First-principles data

1. ordered Zr0.25Ti0.75N (space group R-3m), +1.6% biaxial strain in the (0001) plane: PBEsol lattice parameter along the a axis 3.088 Å, c 29.44 Å, density 5.962 g/cm^3, average distance from each atom to its closest neighbor 2.151 Å, min. Zr–1NN distance 2.244 Å, distance from zirconium to the furthest atom in its first coordination sphere 2.244 Å
2. molybdenum selenide MoSe2, isolated sheet: PBEsol lattice parameter along the a axis 3.265 Å, average distance from each atom to its closest neighbor 2.516 Å, height difference Δz between the highest and lowest atoms 3.331 Å
3. 3R β-In2Se3, -1.5% biaxial strain in the (0001) plane: PBE+D3(BJ) lattice parameter along the a axis 3.911 Å, c 27.63 Å, density 6.350 g/cm^3, average distance from each atom to its closest neighbor 2.701 Å, min. Se–1NN distance 2.645 Å, distance from selenium to the furthest atom in its first coordination sphere 2.924 Å [observed: unstrained In2Se3 (hexagonal): density 5.8 g/cm³ (298 K); unstrained In2Se3 (α (rhombohedral, R), R-3m): a = 4.025, c = 28.762 Å]
4. ordered Hf0.5Zr0.25Ti0.25O2 (space group P-42m), -3% uniaxial strain along [110]: PBEsol lattice parameter along the a axis 5.006 Å, c 5.062 Å, density 8.178 g/cm^3, average distance from each atom to its closest neighbor 1.980 Å, min. Hf–1NN distance 2.041 Å, distance from hafnium to the furthest atom in its first coordination sphere 2.363 Å
5. ordered Sb2S1.5Se0.5Te, isolated sheet: PBEsol lattice parameter along the a axis 4.016 Å, length of lattice vector b 6.942 Å, average distance from each atom to its closest neighbor 2.766 Å, height difference Δz between the highest and lowest atoms 6.945 Å, min. Se–1NN distance 2.784 Å, distance from selenium to the furthest atom in its first coordination sphere 2.793 Å
6. Pd2Ni6GeSi7 (space group Pm): PBEsol lattice parameter along the a axis 7.741 Å, length of lattice vector b 3.384 Å, c 7.783 Å, density 6.819 g/cm^3, average distance from each atom to its closest neighbor 2.305 Å, angle between the a and c axes of the conventional cell 94.91 °
7. Mo3TaS6Se2 (space group P3m1), -1.5% biaxial strain in the (0001) plane: PBE+D3(BJ) lattice parameter along the a axis 3.172 Å, c 24.48 Å, density 6.377 g/cm^3, average distance from each atom to its closest neighbor 2.428 Å, min. Mo–1NN distance 2.392 Å, distance from molybdenum to the furthest atom in its first coordination sphere 2.518 Å
8. Co-Al compound Co2Al5 (space group P6_3/mmc), +1.5% biaxial strain in the (0001) plane: r2SCAN lattice parameter along the a axis 7.719 Å, c 7.460 Å, density 4.362 g/cm^3, average distance from each atom to its closest neighbor 2.390 Å, min. Co–1NN distance 2.343 Å, distance from cobalt to the furthest atom in its first coordination sphere 2.954 Å [observed: unstrained Co2Al5 (D8_11, P63/mmc): a = 7.656, c = 7.593 Å; unstrained Co2Al5 (P63/mmc): density 4.329 g/cm³ (X-ray)]
9. hafnium platinum sulfide HfPtS4 (space group P2/m), -1.2% biaxial strain in the (100) plane: PBE+D3(BJ) lattice parameter along the a axis 5.691 Å, length of lattice vector b 3.546 Å, c 5.792 Å, density 7.133 g/cm^3, average distance from each atom to its closest neighbor 2.437 Å, min. S–1NN distance 2.409 Å
10. ordered ZnS0.875Se0.125 (space group P3m1), +2% uniaxial strain along [0001]: LDA lattice parameter along the a axis 3.746 Å, c 25.14 Å, density 4.493 g/cm^3, average distance from each atom to its closest neighbor 2.308 Å, min. Se–1NN distance 2.370 Å, distance from selenium to the furthest atom in its first coordination sphere 2.428 Å
11. Na-Y-Bi compound NaYBi (space group I4/mmm), -3% biaxial strain in the (001) plane: PBE lattice parameter along the a axis 4.354 Å, c 17.83 Å, density 6.304 g/cm^3, average distance from each atom to its closest neighbor 3.120 Å, min. Bi–1NN distance 3.140 Å, distance from bismuth to the furthest atom in its first coordination sphere 3.361 Å
12. calcium zinc oxide CaZnO2 (space group I4_1/amd): PBEsol lattice parameter along the a axis 4.659 Å, c 8.605 Å, density 4.889 g/cm^3, average distance from each atom to its closest neighbor 2.072 Å, minimum distance from Zn to any other atom 1.992 Å
13. Si2CO6 (space group C2), +1% uniaxial strain along [010]: PBE lattice parameter along the a axis 7.663 Å, length of lattice vector b 4.928 Å, c 5.122 Å, density 2.819 g/cm^3, average distance from each atom to its closest neighbor 1.496 Å, min. O–1NN distance 1.396 Å
14. ordered MoS0.5SeTe0.5 (space group P3m1), -0.75% uniaxial strain along [0001]: PBE+D3(BJ) lattice parameter along the a axis 3.294 Å, c 12.70 Å, density 7.088 g/cm^3, average distance from each atom to its closest neighbor 2.519 Å, min. S–1NN distance 2.425 Å, distance from sulfur to the furthest atom in its first coordination sphere 2.425 Å
15. Nb-Mo-Co compound Nb3Mo3Co7 (space group R3m), -2% uniaxial strain along [0001]: LDA lattice parameter along the a axis 4.736 Å, c 24.71 Å, density 10.16 g/cm^3, average distance from each atom to its closest neighbor 2.422 Å, min. Mo–1NN distance 2.378 Å, distance from molybdenum to the furthest atom in its first coordination sphere 2.989 Å
16. TiSnSi2O8 (space group P3), at 4 GPa: r2SCAN lattice parameter along the a axis 5.024 Å, c 9.417 Å, density 2.830 g/cm^3, average distance from each atom to its closest neighbor 1.690 Å, average distance from the Ti site to its 4 nearest neighbors 1.796 Å
17. ordered AgCl0.5Br0.5 (space group Imma), +2.4% biaxial strain in the (001) plane: PBE lattice parameter along the a axis 8.299 Å, length of lattice vector b 11.75 Å, c 7.832 Å, density 5.761 g/cm^3, average distance from each atom to its closest neighbor 2.842 Å, min. Ag–1NN distance 2.811 Å
18. SnGeSi3 (space group R3m), -1% biaxial strain in the (0001) plane: PBEsol lattice parameter along the a axis 3.988 Å, c 49.72 Å, density 4.010 g/cm^3, average distance from each atom to its closest neighbor 2.405 Å, min. Sn–1NN distance 2.514 Å, distance from tin to the furthest atom in its first coordination sphere 2.635 Å
19. platinum nickel germanide PtNiGe2 (space group Pmn2_1): PBEsol lattice parameter along the a axis 3.601 Å, length of lattice vector b 5.505 Å, c 5.959 Å, density 11.22 g/cm^3, average distance from each atom to its closest neighbor 2.418 Å
20. ordered MgGe0.5Si0.5O3 (space group R3): PBE lattice parameter along the a axis 4.902 Å, c 13.79 Å, density 4.258 g/cm^3, average distance from each atom to its closest neighbor 1.867 Å
21. Ti4VCN4 (space group R3m), -1% uniaxial strain along [0001]: PBE lattice parameter along the a axis 3.004 Å, c 36.30 Å, density 5.453 g/cm^3, average distance from each atom to its closest neighbor 2.102 Å, min. C–1NN distance 2.070 Å, distance from carbon to the furthest atom in its first coordination sphere 2.116 Å
22. zirconium tin selenide ZrSnSe4 (space group Cmmm), at 3 GPa: r2SCAN lattice parameter along the a axis 8.875 Å, length of lattice vector b 8.991 Å, c 3.901 Å, density 5.609 g/cm^3, average distance from each atom to its closest neighbor 2.629 Å, min. Se–1NN distance 2.629 Å
23. Ge2SbGaTe5 (space group P3m1), +1.6% biaxial strain in the (0001) plane: rev-vdW-DF2 lattice parameter along the a axis 4.262 Å, c 16.45 Å, density 6.255 g/cm^3, average distance from each atom to its closest neighbor 2.944 Å, min. Sb–1NN distance 3.015 Å, distance from antimony to the furthest atom in its first coordination sphere 3.203 Å
24. Ti-W compound TiW2 (space group P-3m1): PBEsol lattice parameter along the a axis 4.439 Å, c 2.744 Å, density 14.74 g/cm^3, average distance from each atom to its closest neighbor 2.709 Å